r2SCAN meta-GGA run on Ag solute atom in the [001]-tilt Σ5 (210) symmetric grain boundary of bcc Mo, substituting on the most compressed Mo site, one solute atom per 0.89 nm² (remark: this method missed its lab check) finished: solute segregation energy, referenced to a substitutional site in bulk Mo (negative values favour segregation) = -0.52 eV
r2SCAN meta-GGA run on Mn at the coincidence interface of Mo(001) with TiN(001), one solute atom per 0.79 nm², matched at 8:9 surface cells, rotated by 45°, TiN strained by -0.7% and -0.7% (remark: not checked against measurements; an idealized interface, with no sites tried inside the TiN) finished: E_seg at the most favorable segregation site, relative to a substitutional site in bulk Mo (negative if bound) = -1.18 eV